N₃TaTh in Pnma, #62, partner: Cu(001), face: (1 0 0) by r2SCAN+rVV10 -> Wad on Cu(001) (r²SCAN+rVV10) 1.80 J/m2, Wad/W_coh with Cu(001) (r²SCAN+rVV10) 0.44, r2SCAN+rVV10 interfacial energy with Cu(001) 2.01 J/m2
CaN₃W in C2/m, #12 by r2SCAN+rVV10 -> Wad on Cu(001) (r²SCAN+rVV10) 1.48 J/m2, r2SCAN+rVV10 interfacial energy with Cu(001) 1.50 J/m2, Wad/W_coh with Cu(001) (r²SCAN+rVV10) 0.36
Y5ZrN6 in C2/m, partner: Cu(001) by r2SCAN+rVV10 -> Wad on Cu(001) (r²SCAN+rVV10) 1.94 J/m2
Co₃Fe₂ in I4/mmm, #139, partner: Cu(001), face: (1 1 0) by r2SCAN+rVV10 -> Wad on Cu(001) (r²SCAN+rVV10) 3.67 J/m2, Wad/W_coh with Cu(001) (r²SCAN+rVV10) 0.896, r2SCAN+rVV10 interfacial energy with Cu(001) 1.39 J/m2
N₂TaY in Pnma, #62, partner: Cu(001), face: (0 1 0) by r2SCAN+rVV10 -> Wad on Cu(001) (r²SCAN+rVV10) 2.47 J/m2, Wad/W_coh with Cu(001) (r²SCAN+rVV10) 0.60, r2SCAN+rVV10 interfacial energy with Cu(001) 2.00 J/m2